[PBEsol] Sr2Ca2MgCdAs2Sb2 in Cm: longitudinal sound velocity v_l (polycrystalline) = 4.005 km s⁻¹, polycrystalline shear wave velocity = 2.316 km s⁻¹, elastic Debye temperature θ_D = 250.4 K
[r2SCAN+SOC] ordered La3Zn0.5Cd1.5 in Amm2: heat of formation = -0.28 eV/atom
[r²SCAN] Pt6MgAl in Fm-3m: electronic DOS in a window of about ±0.2 eV centered on the Fermi energy = 0.695 states/eV per atom
[TPSS] Al2CO in R-3m: hole effective mass (harmonic mean over directions) = 0.617 m₀
[rSCAN] melonite (nickel ditelluride): electronic DOS in a window of about ±0.2 eV centered on the Fermi energy = 0.506 states/eV per atom, average v_F = 5.808 10⁵ m/s
[r²SCAN] InAl3As4 in R3m: min. optical phonon freq. at Γ (imag. as negative) = 46.34 cm-1, κ_l,avg (300 K) = 27.86 W m-1 K-1, basal-plane (⊥ c) lattice thermal conductivity at T = 300 K = 34.87 W m-1 K-1, average lattice thermal conductivity of the isotopically pure crystal at 300 K = 27.88 W m-1 K-1
[RPA@r2SCAN] Sc3GaO in Pm-3m: heat of formation = -1.56 eV/atom
[PBEsol] ordered Rb0.6Li0.4I in Imm2, on the lattice of Cs3Li2I5: computed minimum vertical band gap = 3.338 eV